Computed values

We ran PBEsol (partly with r²SCAN force constants) + T-matrix and Boltzmann transport on interstitial Fe in alpha-aluminum(III) oxide (R3̄c, no. 167) (neutral, 2 unpaired electrons, 1e20 defects/cm³, averaged over directions) (remark: the same calculation in r2SCAN missed its lab check; leaves out scattering by the defect's spin or reorientation; may not be converged in the phonon mesh) and found that its kL (T = 300 K, boundary scattering length 20 nm) is 9.95 W/m-K, its kL (T = 300 K, boundary scattering length 100 nm) is 14.6 W/m-K and its kL (T = 300 K, boundary scattering length 1000 nm) is 20.2 W/m-K. We ran PBEsol (partly with r²SCAN force constants) + T-matrix and Boltzmann transport on a Ga substitutional on Zn in zinc monoselenide (ZnSe) (charge +1, no free-carrier scattering) (remark: the same calculation in r2SCAN missed its lab check on dopants that give free carriers; the defect's scattering is probably a little low) and found that its lattice thermal conductivity (LTC) with 1 × 10^17 defects/cm^3 at T = 300 K is 18.2 W/m-K, its lattice thermal conductivity κL (300 K, 1e18 defects/cm³) is 18.1 W/m-K, its phonon thermal conductivity at 300 K and a defect density of 1 × 10¹⁹ cm⁻³ is 18.1 W/m-K, its 300 K lattice thermal conductivity at a defect density of 1E20 cm-3 is 17.2 W/m-K and its lattice thermal conductivity (LTC) with 1 × 10^21 defects/cm^3 at T = 300 K is 13.4 W/m-K. We ran PBEsol (partly with r²SCAN force constants) + T-matrix and Boltzmann transport on a Ge substitutional on As in aluminium arsenide (AlAs) (charge +1, 2 unpaired electrons, no free-carrier scattering, 1e20 defects/cm³) (remark: the same calculation in r2SCAN missed its lab check on dopants that give free carriers; leaves out scattering by the defect's spin or reorientation; rough, as its electronic state depends on the k-points; sensitive to a small gap between the defect's levels) and found that its κL (300 K, defect mass perturbation only) is 70.4 W/m-K. We ran r²SCAN + T-matrix and Boltzmann transport on interstitial C in monoclinic gallium sesquioxide (charge +4, no free-carrier scattering, 1e20 defects/cm³, averaged over directions) (remark: this method missed its lab check on dopants that give free carriers; the defect's scattering is probably a little low) and found that its κL (300 K, massless defect, IFC perturbation only) is 9.50 W/m-K.